DFT results

Calculations on β-zinc phosphate in P2$_{1}$/c with r²SCAN+rVV10 yield a ΔH$_{f}$ of -2.16 eV/atom. Measurements on Zn3(PO4)2 (phase not stated) find a formation enthalpy of -2892 kJ/mol (298 K).

Calculations on trigonal NaAsTeO$_{6}$ in P-31c with r²SCAN yield a lattice thermal conductivity along the a axis at 300 K from the Boltzmann transport equation with r2SCAN of 18.90 W/(m K), a b-axis lattice thermal conductivity at 300 K from the Boltzmann transport equation with r2SCAN of 18.90 W/(m K), a c-axis lattice thermal conductivity at 300 K from the Boltzmann transport equation with r2SCAN of 1.52 W/(m K), a MFP below which phonons contribute 50% of κ$_{lat}$ at 300 K (r²SCAN, BTE) of 56.6 nm, an average lattice thermal conductivity κ$_{L}$ at 300 K without isotope scattering (Boltzmann transport equation, r2SCAN) of 13.30 W/(m K) and a relative weight of four-phonon processes in the scattering of heat-conducting phonons at 300 K (r2SCAN Boltzmann transport) of 11.1 %.

Calculations on Si2Te in Cmcm with r²SCAN+D4 (remark: only rough, in a semimetal) yield a ratio of the second-largest to the largest principal plasma energy of 0.43.

Calculations on tetragonal Zr$_{2}$N in P4$_{2}$/mnm with r²SCAN yield a ratio of the second-largest to the largest principal plasma energy of 0.60, a solar-weighted absorptance of a planar surface of 49 %, a light transmittance τ$_{v}$ of a layer of thickness 10 nm under daylight illumination of 32 %, a plasmonic quality factor −ε$_{1}$/ε$_{2}$ at 633 nm of 0.00, a reflectivity R(λ = 633 nm) of 44 % and a reflectance contrast between polarisations at 633 nm of 10 points.

With Boltzmann equation in the hybrid HSE06, we obtain for monoclinic CuTaO$_{3}$ in C2/m (temperature: 300) a direction-averaged lattice thermal conductivity κ$_{lat}$ at 300 K from the HSE06 phonon BTE of 4.36 W/(m K), a lattice thermal conductivity along the least conductive direction at 300 K (BTE, HSE06) of 2.54 W/(m K), a κ$_{ph}$ anisotropy ratio (max/min, 300 K, HSE06-BTE) of 2.74, a mean frequency-normalised phonon linewidth at 300 K from HSE06 Boltzmann transport of 2.32 % and a coherence (tunnelling) conductivity normalised to total κ$_{L}$ at 300 K (HSE06 + BTE) of 6.93 %.

Calculations on orthorhombic ScCoRu in Imma with revTPSS yield a volume of 14.6 Å3/atom.

With r²SCAN, we obtain for ZrSn2 in Fddd a net spin moment of 0.00 μB/atom.

Calculations on monoclinic Fe$_{8}$Al$_{2}$Si in C2/m with r²SCAN, with independent particles yield a film extinction coefficient at 193 nm of 1.71, a n (film, λ = 193 nm) of 1.98 and a thickness needed to block 193 nm light to OD 3 of 62 nm.

With HSE06, on the structure from r²SCAN+U, of the electrons alone, at long wavelengths, we obtain for scheelite-type lithium gadolinium molybdate in I-4 a birefringence Δn of 0.010 and an index of refraction of 1.977. In experiments on LiGdMo2O8 (scheelite, I41/a), the refractive index is 1.95 (single crystal, approximate, both polarisations).

With r²SCAN+U, we obtain for rhombohedral Mn$_{3}$MoO$_{6}$ in R-3 a shear modulus of 50 GPa and an elastic modulus of 134 GPa.

Calculations on Ca2TiO4 in Pbam with r²SCAN yield a ΔH$_{f}$ of -3.34 eV/atom.

Calculations on tetragonal ScIn$_{3}$S$_{6}$ in I4$_{1}$/amd with r²SCAN+rVV10 yield a B$_{0}$ of 60 GPa.